crystal	space group	system	method	remark	minimum optical phonon frequency ω$_{min}$ at the Γ point (imaginary modes negative) [1/cm]
monoclinic Pb$_{6}$S$_{3}$SeTe$_{2}$	C2/m	-	PET-MAD-S 1.6 (machine-learned potential)	-	24.18
SnO (tin oxide)	-	2D sheet, under an in-plane biaxial strain of -2%	PBE	-	107.1
tetragonal K$_{2}$TaVO$_{6}$ (potassium tantalum vanadium oxide)	P4/mmm	-	r2SCAN	-	-582.9
NiAl	R-3m	+0.8% biaxial strain in the (0001) plane	EAM (force field)	-	195.9
trigonal Cd$_{3}$SiS	P3m1	-	MACE-MPA-0 (machine-learned potential)	doubtful: it relaxed to a cell whose proportions differ from the given one's by over 8%	35.48
MgInAlO4	R3m	+1% uniaxial strain along [1-100]	SevenNet-0 (machine-learned potential)	-	111.4
SnSe (tin selenide)	-	2D sheet, under an in-plane biaxial strain of +0.75%	PBE	-	47.41
rhombohedral NiBi$_{2}$SnO$_{6}$ (nickel bismuth tin oxide)	R3	-	SevenNet-0 (machine-learned potential)	-	76.79